DFT results

When RbW4S8 (P-1) is calculated with r2SCAN+rVV10, from the Fermi surface, the average plasma frequency is 1.57 eV.